First-principles data

According to PBE0-D4//rev-vdW-DF2, solid C8H20Sb2 (SMILES C[CH2][Sb]([CH2]C)[Sb]([CH2]C)[CH2]C) (molecular crystal, sp. gr. P21/c, Z(primitive) = 4) (remark: the same calculation in rev-vdW-DF2 missed its lab check on differences between like compounds; melting and decomposition are ignored; the crystal's bond lengths may be wrong, to judge by measurements; the crystal's vibrations may need more k-points; the crystal's structure is less sure, from a coarse mesh) has a decadic logarithm of the saturation pressure p_sat in Pa at 25 °C of -1.3, a decadic logarithm of the saturation pressure p_sat in Pa at 100 °C of 2.2, a decadic logarithm of the saturation pressure p_sat in Pa at 150 °C of 3.8, a decadic logarithm of the saturation pressure p_sat in Pa at 200 °C of 5.1 and a sublimation point at 1 Torr of 372 K.